When Er-substituted polar orthorhombic Hf$_{0.5}$Zr$_{0.5}$O$_2$ with Er on 6.25% of cation sites and 1.56% of the O sites vacant to compensate it ((111) film, +2% biaxial strain, Hf$_{15}$Zr$_{15}$Er$_2$O$_{63}$ SQS cell, homogeneous polarization switching with polar and spacer layers interchanged) is calculated with DFT-r2SCAN (remark: not checked against measurements), the polarization reversal barrier is 26.9 meV per formula unit, the energy of the switched state referenced to the as-built state, dopants staying on the same sites is 6.4 meV per formula unit and the spontaneous polarisation along c, taken as half the switched charge is 40.8 μC cm⁻².

When the reaction CoCp(CO)2* → Co(cyclo[CCHCHCHCH])(CO)2* + H* on Co(0001) is calculated with harmonic transition-state theory on RPBE//rev-vdW-DF2 (remark: a ligand is bound by another atom than usual; an adsorbate's ring lies on the surface, and has nearly left its metal; a lower path, on which other bonds change too, may exist), the log10 of the site-normalized backward rate constant in s⁻¹ at unit coverages, 300 °C is 7.4.

We ran HSE06 on r²SCAN geometries on an In atom (bonded to 6 O; 2.58 Å from the defect) at interstitial H (charge -1; as a hydroxyl; nearest metals Ga at 2.4 Å, In at 2.5 Å, In at 2.6 Å, In at 2.6 Å and In at 2.9 Å) in a-In-Ga-O (cation ratio In:Ga = 2:1) (remark: such values missed their lab check, which had only other elements; a learned potential made the glass; it may ionize in a larger cell; metals trap two of the electrons, and in HSE06 such forms are almost never as stable as charge +1) and found that its indium-115 quadrupolar coupling C_Q is 134 MHz.

When a Ni-on-B substitution in zinc-blende BAs (M$_{tot}$ = 3 μ_B at q = 0, M$_{tot}$ = 2 μ_B at q = -1) is calculated with DFT-r2SCAN (remark: such values missed their lab check), the structural relaxation energy of the q = 0 state from the atomic positions of the q = -1 state is 0.15 eV, the Huang–Rhys S of the final charge state 0 after a vertical transition at the geometry of charge state -1 is 7.9, the accepting-mode phonon energy ħΩ for charge state 0, along the 0/-1 configuration coordinate is 19 meV, the structural relaxation energy of the q = -1 state from the atomic positions of the q = 0 state is 0.14 eV, the Huang–Rhys S of the final charge state -1 after a vertical transition at the geometry of charge state 0 is 7.5 and the accepting-mode phonon energy ħΩ for charge state -1, along the 0/-1 configuration coordinate is 19 meV.

We ran DFT-HSE06 on a Si-on-Al substitution adjacent to a vacancy on the Al sublattice in AlN (M$_{tot}$ = 2 μ_B at q = 0, M$_{tot}$ = 1 μ_B at q = -1) and found that its (0/-) level relative to the valence band maximum is 2.00 eV and its (0/-) level's depth below the conduction band minimum is 3.60 eV.

We ran r²SCAN molecular dynamics on a struck Si lattice atom in SiO$_2$ (α-quartz type, PKA coordinated by 4 O, 180-atom supercell, 0 K, recoil direction [-0.41 0.18 0.24 -1], 51° from the direction to a bonded neighbor, impact parameter 1.2 Å with the O atom 1.1 Å ahead, PKA energy 32.6 eV, single trajectory) and found that its PKA kinetic energy at t = 3.76 fs is 27.34 eV, its PKA kinetic energy at t = 5.31 fs is 24.50 eV, its PKA kinetic energy at t = 7.77 fs is 21.84 eV, its PKA kinetic energy at t = 11.35 fs is 19.26 eV, its PKA kinetic energy at t = 16.16 fs is 14.99 eV and its PKA kinetic energy at t = 25.31 fs is 5.47 eV.

We ran LAK on r²SCAN geometries on the 84 O atoms in a-In-Zn-O (cation ratio In:Zn = 1:2) (sample 6, generated by quenching, no defect introduced) (remark: such values missed their lab check; a learned potential made the glass) and found that its site-averaged absolute value of C_Q for ¹⁷O (all O sites) is 2.50 MHz, its ⟨abs(C_Q)⟩ of ¹⁷O over the 10 sites with 3 metal–O bonds each is 3.85 MHz and its ⟨abs(C_Q)⟩ of ¹⁷O over the 73 sites with 4 metal–O bonds each is 2.32 MHz.

We ran DFT-r2SCAN on a Zn atom (with a share of the trapped electrons; neighbours O at 1.88 and 1.99 Å; nearest metal Zn at 2.40 Å; 1.77 Å from the defect) at an O vacancy holding one H (charge -1; as H on metal; the missing O was bonded to 1 Ga and 3 Zn; nearest metals Zn at 1.8 Å, Zn at 1.9 Å, Zn at 1.9 Å, Ga at 2.3 Å and Zn at 3.2 Å) in a-Ga-Zn-O (cation ratio Ga:Zn = 1:2) (remark: such values missed their lab check; a learned potential made the glass; metals trap two of the electrons, and in HSE06 such forms are almost never as stable as charge +1) and found that its C_Q (e²qQ/h) of ⁶⁷Zn is 38.9 MHz and its asymmetry parameter of the nuclear quadrupole interaction is 0.35.

When a surface Ru atom (bonded to 9 Ru, and to 2 C of the adsorbate; level with the adsorbate-free surface's top heavy atom) beside intact adsorbed HfCp2Me2 on clean (0001) surface of ruthenium (adsorbate coverage of 0.99 per nm²) is calculated with PBEsol ΔSCF on r²SCAN+rVV10 geometries (remark: its lab check passed, but had no case like this; partly dissociated, with a bond stretched by over 18%), the BE(Ru 3d5/2) relative to the Fermi edge with single-line experimental calibration is 279.81 eV and the E$_B$(Ru 3d5/2) − E$_B$(substrate Ru 3d5/2) is -0.18 eV.

We ran optB88-vdW//rev-vdW-DF2 on the reaction chd* → cyclo[CH2CHCHCHCHCH]* + H* on Cu(111) (chd: 1,3-cyclohexadiene) (remark: not checked against measurements) and found that its reaction energy for separately adsorbed reactants and products is 0.16 eV.

We ran DFT-r2SCAN on Be migration by the vacancy mechanism in ScAl (Pm-3m) (on Sc's site, paired with a vacancy of Sc, rich limits set by the pure elements or spontaneous vacancies, ignoring other compounds) (remark: this method missed its lab check; the whole cell distorts, so it may depend on the cell's size; may not be converged with the cell's size; an upper bound; diffusion in real samples may be far faster) and found that its Q with thermal equilibrium vacancies (Sc-rich limit) is 2.72 eV and its Q with thermal equilibrium vacancies (Al-rich limit) is 1.74 eV.

We ran DFT-r2SCAN on an H atom (neighbours Zn at 1.71 Å (which has 3 O), Zn at 1.74 Å (3 O); nearest O at 2.61 and 2.93 Å) at an O vacancy holding two H (charge 0; as two H on metals; the missing O was bonded to 4 Zn; nearest metals Zn at 1.8 Å, Zn at 2.1 Å, Zn at 2.4 Å, Zn at 2.8 Å and Ga at 3.4 Å) in amorphous InGaZnO_x (In/Ga/Zn molar ratio 1/3/6) (remark: such values missed their lab check, which had only other elements; a learned potential made the glass) and found that its C_Q(²H) is -0.036 MHz and its asymmetry parameter of the nuclear quadrupole interaction is 0.62.

When a silicon vacancy close to the Si(111)/Si$_3$N$_4$ interface (3.7 Å into the Si from interface 1, at a site bonded to 4 Si) is calculated with DFT-HSE06 (remark: one site in one model; the defect moves or rebonds away from this site), the spin-only total magnetic moment of the supercell, charge state -1 is 1 μ_B, the minimum Si–Si distance across the vacancy (q = -1) is 3.35 Å and the peak single-atom spin from Hirshfeld population analysis, on Si, in the -1 charge state is 0.25 μ_B.

When interstitial O in Ti2AlN (P63/mmc) (most stable site, O next to 3 Al and 2 Ti) is calculated with DFT-r2SCAN (remark: rough, from a coarse k-mesh), the defect relaxation volume is 2.3 Å3.

When an Ir-on-Ga substitution in GaP (M$_{tot}$ = 1 μ_B at q = +1, M$_{tot}$ = 0 μ_B at q = 0) is calculated with DD-r²SCAN + one-dimensional multiphonon theory with HSE06 coupling (remark: the spin is unsure; a lower electronic state was found; from an extrapolated curve; such values missed their lab check badly, and real capture can be far faster), the direct multiphonon hole capture cross-section at 300 K, charge state 0 is 3.8e-18 cm².

When Si$_2$Cl$_6$ precursor or reactant on an unpassivated β-Si$_3$N$_4$(0001) surface (not dissociated, surface concentration 0.67E14 cm-2) is calculated with rev-vdW-DF2//r²SCAN+rVV10 (remark: not checked against measurements; partly dissociated, with a bond stretched by over 18%; the surface is metastable, as it has a lower form; at best metastable, as a reacted form is lower in r2SCAN+rVV10), the E$_{ad}$ (negative values indicate attraction to the surface) is -3.44 eV.